Computed values

We ran r2SCAN+rVV10 on Fr$_2$KTmCl$_6$ (Fm$\bar{3}$m) and found that its volume is 33.5 Å³/atom.

We ran r2SCAN meta-GGA on Ti$_4$GaSi (P4/mcc) and found that its mean interband ε2 from 800 to 2500 nm is 33.

When Cs$_2$AgVCl$_6$ (C2/m) is calculated with r2SCAN+U+rVV10, the mean spins with what they induce (V) is 2 μB.

We ran r2SCAN+U on NiMn$_5$(PO$_4$)$_6$ (R3) and found that its electron mass (in the ab plane) is 1.2 m_e and its electron mass (along c) is 1.2 m_e.